sinoite (Si2N2O), interstitial H atom (H_i), in the q = +1 charge state; DFT-r2SCAN (remark: such values missed their lab check); initial-state chemical shift of the nitrogen 1s binding energy for one atom 1.0 Å from the centre of the defect, referenced to the perfect lattice 3.02 eV; initial-state chemical shift of the oxygen 1s binding energy for one atom 2.4 Å from the centre of the defect, referenced to the perfect lattice 0.94 eV; initial-state chemical shift of the oxygen 1s binding energy for one atom 2.5 Å from the centre of the defect, referenced to the perfect lattice 0.92 eV; initial-state chemical shift of the oxygen 1s binding energy for one atom 2.7 Å from the centre of the defect, referenced to the perfect lattice 0.72 eV; initial-state N 1s BE shift vs. the perfect crystal (avg. of 2 atoms, 2.8 Å from defect center) 0.84 eV; initial-state chemical shift of the nitrogen 1s binding energy for one atom 2.9 Å from the centre of the defect, referenced to the perfect lattice 0.67 eV
beta-Si3N4 (space group P63/m), Ge on Si's site next to P on Si's site, charge -1; DFT-r2SCAN (remark: such values missed their lab check); initial-state chemical shift of the nitrogen 1s binding energy for one atom 3.0 Å from the centre of the defect, referenced to the perfect lattice -0.34 eV; initial-state chemical shift of the nitrogen 1s binding energy for one atom 3.3 Å from the centre of the defect, referenced to the perfect lattice -0.35 eV; initial-state Si 2p core-level binding energy shift relative to the pristine crystal, averaged over 2 atoms at 3.5 Å from the defect center (lower value of 2 inequivalent site types at that distance) -1.48 eV; silicon 2p initial-state chemical shift in binding energy, referenced to the perfect lattice and averaged over the 2 atoms in the higher-valued of 2 distinct sets lying 3.5 Å from the centre of the defect -0.38 eV; initial-state ΔBE(N 1s) w.r.t. perfect crystal (one atom at r = 3.6 Å from defect center, 3rd highest value of 3 site types at this r) -0.77 eV; initial-state N 1s core-level shift (ΔBE) from pristine bulk for one atom in the shell 3.6 Å from the defect center, ranked 2nd of the shell's 3 site classes by decreasing value -0.69 eV
α-GaN, interstitial Li atom (Li_i), in the q = +1 charge state; DFT-r2SCAN (remark: such values missed their lab check); initial-state N 1s BE shift vs. the perfect crystal (avg. of 3 atoms, 1.9 Å from defect center) 0.62 eV; initial-state N 1s BE shift vs. the perfect crystal (avg. of 3 atoms, 2.6 Å from defect center) 0.54 eV; initial-state N 1s BE shift vs. the perfect crystal (avg. of 3 atoms, 3.8 Å from defect center) 0.37 eV
wurtzite AlN (space group P63mc), N-on-Al antisite (N_Al), in the q = +2 charge state; DFT-r2SCAN (remark: such values missed their lab check); initial-state chemical shift of the nitrogen 1s binding energy for one atom 0.0 Å from the centre of the defect, referenced to the perfect lattice 9.42 eV; nitrogen 1s initial-state core-level shift (CLS) in binding energy with respect to the pristine crystal, for the one atom with the lower value among 2 inequivalent types 1.6 Å from the center of the defect 3.30 eV; nitrogen 1s initial-state chemical shift in binding energy, referenced to the perfect lattice and averaged over the 3 atoms in the higher-valued of 2 distinct sets lying 1.6 Å from the centre of the defect 3.37 eV